First-principles data

Q: What does PBE give for Ru2CoNiSi8 (#12)?
A: The average distance between Ru and its 8 nearest neighbours is 2.486 Å.

Q: What does PBE give for Co2NiRuSi8 (Pmm2)?
A: The average distance between Ru and its 8 nearest neighbours is 2.438 Å.